Calculated properties

According to rev-vdW-DF2, MgCdSn2O4 (P4mm) has an electron effective mass of 0.51 m_e.
At the GLLB-SC level, cubic calcium metastannate shows an electron effective mass of 0.27 m_e.
According to DFT-PBE, AgCl3Li2 (Immm, orthorhombic) (+2.4% biaxial strain in the (100) plane, other dimensions held) has an electron effective mass of 0.44 m_e.
According to mBJ, Al3InP4 (R3m, rhombohedral) has an electron effective mass of 0.39 m_e.
At the DFT-PBEsol level, brannerite-type zinc metavanadate (-2.4% uniaxial strain along [010]) (remark: doubtful: the cell isn't fully relaxed) shows an electron effective mass of 1.51 m_e.
At the GLLB-SC level, Mo3Se8W (Pmm2, orthorhombic) (remark: doubtful) shows an electron effective mass of 0.93 m_e.
According to DFT (LDA), GeBiSbSe4 (R3m) (remark: doubtful: the gap is so narrow that the bands may be inverted) has an electron effective mass of 0.13 m_e.
According to PBE+D3, AlGaO3 (R3, rhombohedral) (+3% biaxial strain in the (0001) plane) has an electron effective mass of 0.30 m_e.
At the BLYP level, cubic lead hafnium oxide (Pm-3m, cubic) shows an electron effective mass of 0.28 m_e.
At the LDA+SOC level, tetragonal lithium indate shows an electron effective mass of 0.29 m_e.
According to DFT-PBE, GeO6Ti2 (C222, orthorhombic) (remark: doubtful) has an electron effective mass of 1.58 m_e.
According to DFT-PBEsol, TaNO (C2/m) has an electron effective mass of 1.17 m_e.
At the DFT-r2SCAN level, Cl3CsCu2 (Cmcm, orthorhombic) shows an electron effective mass of 0.43 m_e.
At the DFT-PBEsol level, ScGaN2 (P-4m2) shows an electron effective mass of 0.30 m_e.
At the PBE+D3(BJ) level, Ga2SeTe (P3m1, trigonal) (-0.8% biaxial strain in the (0001) plane) shows an electron effective mass of 0.09 m_e.
At the DFT-PBEsol level, InN6Sc5 (P2/m, monoclinic) shows an electron effective mass of 0.25 m_e.